Compound, Space group, Case, Theory, Result, measured
ilmenite-type manganese metastannate, #148, -, r2SCAN+U, bulk modulus 159 GPa, "MnSnO3 (perovskite, Pnma): bulk modulus = 196 GPa (high-pressure phase, extrapolated to zero pressure, diamond-anvil powder XRD)"
ZrCuPS, #156, -, HSE, calculated E_gap 0.54 eV, -
KBa3Bi3SnO12, R-3m, -, "r2SCAN+rVV10, from the optical spectrum", intraband plasma frequency 2.29 eV, -
LiIn2Pb, P4/mmm, (112) surface, r²SCAN, electron work function 3.86 eV, -
dolomite calcium magnesium dicarbonate, #148, (10-14) surface, r²SCAN, surface energy 0.56 J/m², -
NiVOSeBr, #59, -, "r2SCAN, from the optical spectrum", intraband plasma frequency 2.13 eV, -
CaPt2Be2, #139, (116) surface, LDA, surface energy 1.62 J/m², -
BaB2C8, Amm2, -, HSE, calculated smallest valence-to-conduction band separation at the same k-point 0.27 eV; density ρ 2.86 g/cm3; energy relative to the most stable decomposition products 12 meV atom⁻¹, -
Na2Zn11Al6, R-3m, "wavelength: 633, thickness: 10", "PBEsol, for the best-conducting or the mean polarisation", lowest plasmon energy ħω_p (highest-conductivity or averaged polarization) 12.64 eV, -
AgO (silver monoxide), #180, -, r²SCAN, density ρ 7.93 g/cm3; cohesion energy 2.99 eV atom⁻¹; total DOS at the Fermi energy 0.459 per eV per atom, AgO (P21/c): density = 7.4 g/cm³ (pycnometer)
Na2ZnPbSn4, #9, -, r²SCAN, shear modulus 19 GPa; E 48 GPa, -
NiGeO3, R-3, temperature: 300, Boltzmann equation in r2SCAN+U+rVV10, "mean relative phonon linewidth at 300 K (BTE, r2SCAN+U) 1.18 %; relative contribution of phonon coherences to the lattice thermal conductivity at 300 K (BTE, r2SCAN+U) 1.53 %", -